Simulation summary

formula; symmetry; system; method; surface energy [J/m2]
La2AcNi6B6C3; Immm; (011) surface, no spin; r2SCAN meta-GGA; 1.60